Simulation summary

With HSE06 on r2SCAN+rVV10 geometries, we obtain for antipolar Pbca-ZrO2 with 3.12% of the host cations replaced by strontium and 3.12% by molybdenum (no applied stress, one SQS realization with cell contents Zr30SrMoO64) (remark: not checked against measurements) an offset of the highest occupied level from that of the polar Pca2_1 phase, aligned at the anions of -0.04 eV and an anion-aligned conduction band edge, with the polar Pca21 phase's conduction band edge as zero of -0.06 eV.
Calculations on a Ga atom (bonded to 5 O; 3.83 Å from the defect) at an O vacancy with one H 2.5 Å away (charge -1; as H on metal; the missing O was bonded to 2 Ga and 1 Zn; the metals nearest to the vacant site are Ga at 1.4 Å, Zn at 1.6 Å, Ga at 2.9 Å, Ga at 3.4 Å and Zn at 3.4 Å) in a-InGaZnO (In:Ga:Zn = 2:3:1) with r2SCAN meta-GGA (remark: not checked against measurements; a learned potential made the glass; metals trap two of the electrons, and in HSE06 such forms are almost never as stable as charge +1; without the cell's charged background, about 0.2 eV higher per unit of positive charge; with the core hole its sign may differ) yield an initial-state contribution to the Ga 1s binding energy shift from the average over Ga atoms in the defect-free film of -0.66 eV and an initial-state Ga 1s core-level binding energy shift relative to the same atom in the defect-free structure of -0.20 eV.
With HSE06 hybrid DFT, we obtain for a C dangling bond (backed by three Si, a C adatom over a second-layer C) with added OH near the interface of SiO2 on the polar faces of 4H-SiC (a-SiO2, 0.4 Å from interface 1 with the Si-terminated (0001) face of 4H-SiC) (remark: one site in one model; the site was built around H, so may be tight; a lower structure may be missing; its depth differs with its charge; not checked against measurements) a passivation reaction energy (negative if exothermic) exchanging atoms with O2 molecules and H2 molecules (Fermi level at mid-gap of 4H-SiC) of -2.86 eV and a passivation reaction energy (negative if exothermic) from H2O, releasing 1/2 H2, Fermi level at mid-gap of 4H-SiC of -0.24 eV.
With r2SCAN+rVV10//rev-vdW-DF2, we obtain for an adlayer of Al(CH3) on the Al-terminated (10-11) surface of Ni2Al3 (1.21 nm² surface supercell) (remark: not checked against measurements) an adsorbate formation energy averaged over the layer, 0.8 nm⁻², with chemical potentials set by Al(s), CH4(g) and H2(g) of -0.01 eV, an adsorbate formation energy averaged over the layer, 4.1 nm⁻², with chemical potentials set by Al(s), CH4(g) and H2(g) of 0.01 eV, an adsorbate formation energy averaged over the layer, 5.8 nm⁻², with chemical potentials set by Al(s), CH4(g) and H2(g) of -0.05 eV, an adsorbate formation energy averaged over the layer, 8.3 nm⁻², with chemical potentials set by Al(s), CH4(g) and H2(g) of 0.01 eV, an adsorbate formation energy averaged over the layer, 9.1 nm⁻², with chemical potentials set by Al(s), CH4(g) and H2(g) of 0.18 eV and an adsorbate formation energy averaged over the layer, 9.9 nm⁻², with chemical potentials set by Al(s), CH4(g) and H2(g) of 0.32 eV.
Calculations on TiO2 (α-PbO2 prototype, 16 f.u.) with 1 In-for-Ti and 1 Ta-for-Ti substitutions (relaxed to zero stress, lowest-energy configuration sampled, SG P1) with r2SCAN+rVV10 (remark: not checked against measurements; the α-PbO2-type cell's phonons weren't tested) yield a shortest cell length of 4.568 Å, a length of the intermediate cell axis of 4.925 Å, a longest unit-cell edge of 5.537 Å, a unit-cell volume per formula unit (V/Z) of 31.14 Å^3 and a maximum atomic offset with respect to the ideal structure of 0.21 Å.
With LAK on r2SCAN geometries, we obtain for an O atom (bonded to 1 In and 2 Ga at 1.84 to 2.13 Å) in amorphous ternary oxide containing indium and gallium in a mole ratio of 1 to 5 (defect-free, melt-quenched sample 5) (remark: such values missed their lab check; a learned potential made the glass) a ¹⁷O C_Q of 5.14 MHz.
With PBEsol ΔSCF on r2SCAN+rVV10 geometries, we obtain for a surface O atom (bonded to 3 Hf; 4.7 Å below the adsorbate-free surface's top heavy atom; one of 2 alike) beside intact adsorbed MgCp2 on fluorinated monoclinic HfO2(-111), with 18.3 F per nm² (coverage 0.76 per nm²) (remark: its lab check passed, but had no case like this; the surface is metastable, as it has a lower form; partly dissociated, with a bond stretched by over 18%; a bond of the surface opens) an E_B(O 1s) (adsorbate-free surface E_vac = 0, calibrated to one experimental line) of 537.37 eV and an O 1s core-level shift with respect to the substrate line of -0.46 eV.
With RPBE, we obtain for Cl at the bcc W Σ17 (530)[001] symmetric tilt grain boundary (1 solute atom per 0.88 nm²) (remark: the same calculation in r2SCAN missed its lab check) a segregation energy at the most stable site, relative to a substitutional site in bulk W (negative = favorable segregation) of -2.41 eV.
With HSE06 hybrid DFT, we obtain for the nitrogen-aluminum pair (N_O–Al_Zr) in baddeleyite (zirconia) (charge +1, spin 1/2, on the O site with 3 Zr at a mean 2.09 Å, about C1 symmetry, nucleus: Zr with 6 O at 2.03 to 2.30 Å and 1 N at 2.24 Å, 2.24 Å from the atom with the most spin) (remark: this charge is never the stable one) a ⁹¹Zr nuclear quadrupole coupling constant (NQCC) of -50.7 MHz, an asymmetry of the EFG tensor of 0.34, an integrated spin magnetization in the atom's Voronoi volume of -0.012 electrons, a PAW-sphere s spin population of the atom of -0.002 electrons, a spin-up minus spin-down p occupation in the atom's PAW sphere of -0.001 electrons and a d-orbital spin population in the atom's PAW sphere of -0.009 electrons.
With RPBE+D4, we obtain for O diffusion along the metastable form of the coincidence interface of Mo(110) with two sheets of graphene (matched at 16:22 surface cells, rotated by 6.2°, graphene strained by -0.1% and -2.6%) (remark: the same calculation in r2SCAN missed its lab check; an idealized interface; its electronic state is unsure; its dispersion energy is unsure; some host atoms leave their sites in the lowest form; the clean interface may be only metastable) a solute segregation energy from the preferred site in bulk molybdenum (negative for binding) of -3.92 eV.
Calculations on the tin-gallium pair (Sn_Si–Ga_Si) in silicon (N↑ − N↓ equivalent to 1 μB at q = 0 and 0 μB at q = -1) with HSE06 hybrid DFT (remark: the pair isn't bound at some charges; such values missed their lab check) yield a ħΩ (charge 0, 0/-1 configuration coordinate) of 22 meV, a lattice relaxation energy in charge state -1, starting from the relaxed structure of charge state 0 of 0.15 eV, a S (q = -1, from the q = 0 geometry) of 5.5, a ħΩ (charge -1, 0/-1 configuration coordinate) of 27 meV and an emission FWHM at 0 K for electron capture in charge state 0 of 0.15 eV.
With HSE06 hybrid DFT, we obtain for interstitial Fe in YAG (Y3Al5O12) in Ia-3d (remark: a lower state may be missing; a charge may not be stable; the carriers may be the host's own; this method missed its lab check) a highest stable charge state of 4 e.